Crystal & System & Method & Remark & Core-level I 3d5/2 binding energy (from the Fermi level, calibrated to one measured line) [eV] \\
\hline
clean CoSi2(111) with the surface stacking sequence Si/Co/Si & I atom (in I3Ti; bonded to Ti, and to Co and Si of the surface) of reacted TiI4 (split into I3Ti (on Co and Si) and I (on Co and Si)), surface coverage 0.91 nm⁻² & RPBE ΔSCF on r2SCAN+rVV10 geometries & its lab check passed, but had no case like this; other products may be lower & 619.64 \\